First-principles data

We ran r2SCAN+D3(BJ) on S4 Se2 W1 Zr2 (P-6m2, No. 187) and found that its formation energy is -1.27 eV/atom.
We ran PET-MAD-S 1.6 (machine-learned potential) on Ag2CuAsTe4 (I-4) and found that its formation energy is -0.04 eV/atom.
When Ga6AlN2P5 (Cm) is calculated with r2SCAN, the formation energy is -0.47 eV/atom.
We ran HSE06+D3(BJ) on In3TeS2 (P-3m1) (remark: doubtful: it includes the strain energy of another functional's geometry) and found that its formation energy is -0.48 eV/atom.
When Al1 Ni2 Ti1 (Fm-3m, No. 225) is calculated with HSE06, the formation energy is -0.63 eV/atom.
We ran r2SCAN+rVV10 on Ir1 Mg1 Sn2 (Cmcm, No. 63) (remark: doubtful: it includes the strain energy of another functional's geometry) and found that its formation energy is -0.38 eV/atom.
We ran PBEsol on Cd1 Hg3 Se2 Te2 (R3m, No. 160) and found that its formation energy is -0.23 eV/atom.
We ran optB86b-vdW on V1 W1 Zr1 (Imma, No. 74) and found that its formation energy is -0.09 eV/atom.
We ran PBEsol on Ag4 Sb4 Sr1 (I4/m, No. 87) and found that its formation energy is -0.05 eV/atom.
We ran LDA on B2 Se1 Sn4 Te1 (P-6m2, No. 187) and found that its formation energy is 0.35 eV/atom.
We ran PET-OMat-S (machine-learned potential) on Ir1 Mn1 Ti1 (Imma, No. 74) and found that its formation energy is -0.50 eV/atom.
We ran PET-MAD-S 1.6 (machine-learned potential) on Ag2 La1 S4 Y1 (I-4m2, No. 119) and found that its formation energy is -1.59 eV/atom.
We ran PET-OMAD-S (machine-learned potential) on As4 Hg2 Si1 Sn1 (Ama2, No. 40) and found that its formation energy is 0.08 eV/atom.
We ran PET-OMat-S (machine-learned potential) on Ag1 Au3 In1 (P-1, No. 2) and found that its formation energy is -0.09 eV/atom.
We ran MACE-MPA-0 (machine-learned potential) on Si3 Y1 (Pm-3m, No. 221) and found that its formation energy is -0.16 eV/atom.
When Hf2 Si4 Ta1 W4 Zr1 (Amm2, No. 38) is calculated with optB88-vdW, the formation energy is -0.32 eV/atom.
When Ge1 Mn2 V1 (P4/mmm, No. 123) is calculated with RPA@PBEsol (remark: doubtful: it includes the strain energy of another functional's geometry), the formation energy is -0.24 eV/atom.
We ran HSE06 on As2 O1 Pb4 (I4mm, No. 107) (remark: doubtful: it includes the strain energy of another functional's geometry) and found that its formation energy is -0.16 eV/atom.
We ran HSE06 on K1 Li1 P1 Rb1 (P63mc, No. 186) and found that its formation energy is -0.33 eV/atom.
When Mg2Co3Ga (R-3m) is calculated with TPSS (remark: doubtful: it includes the strain energy of another functional's geometry), the formation energy is -0.13 eV/atom.
When Mn4 N1 (Pm-3m, No. 221) is calculated with SevenNet-0 (machine-learned potential), the formation energy is -0.15 eV/atom. Experiment gives it a formation enthalpy of -130.5 kJ/mol (298 K).
When Al2 Ba2 O5 (Immm, No. 71) is calculated with LDA (remark: doubtful: it includes the strain energy of another functional's geometry), the formation energy is -2.92 eV/atom.
We ran MS1 on Hg1 Mn6 Se7 (I-4m2, No. 119) (remark: doubtful: it includes the strain energy of another functional's geometry) and found that its formation energy is -0.62 eV/atom.
We ran r2SCAN+rVV10 on Hf2 S1 Se5 Sn1 (P3m1, No. 156) (remark: doubtful: it includes the strain energy of another functional's geometry) and found that its formation energy is -1.23 eV/atom.
When C2 N2 Se2 Sn1 (P-1, No. 2) is calculated with MACE-MPA-0 (machine-learned potential) (remark: doubtful: it includes the strain energy of another functional's geometry), the formation energy is 0.19 eV/atom.
When Al1 Co2 Fe4 Hf4 In3 Rh2 (Fmm2, No. 42) is calculated with PET-OMat-S (machine-learned potential), the formation energy is -0.36 eV/atom.
When Ga1 La6 Pb2 (Amm2, No. 38) is calculated with vdW-DF3-opt2 (remark: doubtful: it includes the strain energy of another functional's geometry), the formation energy is -0.47 eV/atom.
When Al3 Pd7 (C2/m, No. 12) is calculated with PET-OMat-S (machine-learned potential), the formation energy is -0.76 eV/atom.
When In2 Pt5 Sc1 (I4/mmm, No. 139) is calculated with PBEsol, the formation energy is -0.71 eV/atom.
When As2 In2 Sr1 (R-3m, No. 166) is calculated with RPA@r2SCAN, the formation energy is -0.73 eV/atom.
We ran BEEF-vdW on Co2 In1 Y2 (Immm, No. 71) and found that its formation energy is -0.30 eV/atom.
When Al4 Cu1 Pt2 (R-3m, No. 166) is calculated with RPA@r2SCAN, the formation energy is -0.78 eV/atom.